Computed values

Calculations on gaseous MnOF2⁻ (quintet, anion of: difluorooxomanganese) with ωB97X-D3(BJ) yield a r(Mn-O) of 1.687 Å, a distance from central Mn to ligand F of 1.855 Å, a F–Mn–F valence angle of 101 degrees, a F-Mn-O bond angle (min.) of 129 degrees and a maximum F–Mn–O valence angle of 130 degrees. Calculations on gaseous Mn(hfac)2 (hfac: hexafluoroacetylacetonato) with PBE0-D3(BJ) yield a R(Mn-O), central atom-ligand of 2.030 Å, an IAO net atomic charge on the central manganese atom of 1.44 e and a Bader partial charge on the Mn centre of 1.56 e. With ωB97X-D3(BJ), we obtain for gaseous MnOF2⁺ (triplet, cation of: difluorooxomanganese) a r(Mn-O) of 1.539 Å, a distance from central Mn to ligand F of 1.652 Å, a F–Mn–F valence angle of 120 degrees and an angle F-Mn-O of 120 degrees. Calculations on gaseous MnOF⁻ (sextet, anion of: fluorooxomanganese) with ωB97X-D3(BJ) yield a r(Mn-O) of 1.706 Å, a r(Mn-F) of 1.916 Å and an angle F-Mn-O of 180 degrees. Calculations on gaseous MnO2⁻ (quintet, anion of: manganese dioxide) with ωB97X-D3(BJ) yield a distance from central Mn to ligand O of 1.656 Å and an O–Mn–O valence angle of 133 degrees.